{"compound": "La2RhAuC", "space_group": "#123", "method": "r2SCAN", "ε′(633 nm)": 0.65, "imaginary relative permittivity (2nk) at 633 nm": 17}
{"compound": "Li3Pt2Ge2", "space_group": "#166", "method": "r2SCAN", "ε′(633 nm)": -6.5, "imaginary relative permittivity (2nk) at 633 nm": 13}